{"compound": "TlInGeTe₄", "space_group": "No. 82", "method": "r²SCAN+rVV10", "bulk modulus K [GPa]": 17}
{"compound": "B2 SmRh", "method": "DFT-PBE", "bulk modulus K [GPa]": 102}
{"compound": "ScMgIn", "space_group": "No. 65", "method": "DFT (r2SCAN)", "bulk modulus K [GPa]": 61}
{"compound": "MgB₂C₂", "space_group": "No. 62", "method": "DFT (r2SCAN)", "bulk modulus K [GPa]": 100}
{"compound": "MgAu₂Ga", "space_group": "No. 194", "method": "DFT-PBE", "bulk modulus K [GPa]": 92}
{"compound": "MnSiB", "space_group": "Cmcm", "method": "DFT (r2SCAN)", "bulk modulus K [GPa]": 174}
{"compound": "LiPd", "space_group": "No. 187", "method": "DFT (r2SCAN)", "bulk modulus K [GPa]": 88}
{"compound": "K₂NaPuF₈", "space_group": "No. 139", "method": "DFT (r2SCAN)", "bulk modulus K [GPa]": 41}
{"compound": "YMgPd₂", "space_group": "No. 225", "method": "DFT (r2SCAN)", "bulk modulus K [GPa]": 96}
{"compound": "Cu₃Co₄O₁₂", "space_group": "No. 204", "system": "no spin", "method": "DFT-PBE", "bulk modulus K [GPa]": 207}
{"compound": "Li₂C₂O₄", "space_group": "No. 14", "method": "r²SCAN+rVV10", "bulk modulus K [GPa]": 57}
{"compound": "Cu2O3", "space_group": "R-3c", "method": "DFT-PBE", "bulk modulus K [GPa]": 177}
{"compound": "Ba₂CuWO₆", "space_group": "No. 139", "method": "DFT (r2SCAN)", "bulk modulus K [GPa]": 129}
{"compound": "A15 Ti₃Ir", "space_group": "No. 223", "method": "DFT-PBE", "bulk modulus K [GPa]": 165}
{"compound": "MgB4", "space_group": "Pnma", "method": "r²SCAN+rVV10", "bulk modulus K [GPa]": 166}
{"compound": "BaSrAuN", "space_group": "Cmcm", "method": "r²SCAN+rVV10", "bulk modulus K [GPa]": 49}
{"compound": "LaPtB", "space_group": "P213", "method": "DFT (r2SCAN)", "bulk modulus K [GPa]": 132}
{"compound": "Pd₅InAs", "space_group": "No. 123", "method": "DFT (r2SCAN)", "bulk modulus K [GPa]": 161}
{"compound": "CsNaV2O6", "space_group": "C2/c", "method": "DFT (r2SCAN)", "bulk modulus K [GPa]": 30}
{"compound": "MgCu₂Si₂", "space_group": "No. 139", "method": "DFT (r2SCAN)", "bulk modulus K [GPa]": 110}
{"compound": "LiNbCo2H6", "space_group": "Fm-3m", "system": "no spin", "method": "DFT (r2SCAN)", "bulk modulus K [GPa]": 161}
{"compound": "DyGa", "space_group": "Cmcm", "method": "DFT-PBE", "bulk modulus K [GPa]": 68}
{"compound": "VMo₂C₂", "space_group": "No. 166", "method": "DFT (r2SCAN)", "bulk modulus K [GPa]": 293}
{"compound": "BaSrGa4H4", "space_group": "P-3m1", "method": "DFT (r2SCAN)", "bulk modulus K [GPa]": 48}
{"compound": "Co₃TeO₆", "space_group": "No. 146", "method": "r²SCAN+U", "bulk modulus K [GPa]": 170}
{"compound": "AuCu3-type YTl3", "space_group": "Pm-3m", "method": "DFT (r2SCAN)", "bulk modulus K [GPa]": 54}
{"compound": "CdZn₉", "space_group": "No. 187", "method": "DFT (r2SCAN)", "bulk modulus K [GPa]": 74}
{"compound": "Na3La3Sn2Ge", "space_group": "Pmc21", "method": "DFT (r2SCAN)", "bulk modulus K [GPa]": 43}
{"compound": "KBaZn2As2", "space_group": "P63/mmc", "method": "DFT (r2SCAN)", "bulk modulus K [GPa]": 39}
{"compound": "GdNiC₂", "space_group": "No. 9", "method": "DFT (r2SCAN)", "bulk modulus K [GPa]": 165}
{"compound": "NiBe7B2", "space_group": "I4/mmm", "method": "DFT (r2SCAN)", "bulk modulus K [GPa]": 152}
{"compound": "MgAu₆Sb", "space_group": "No. 123", "method": "r²SCAN+rVV10", "bulk modulus K [GPa]": 129}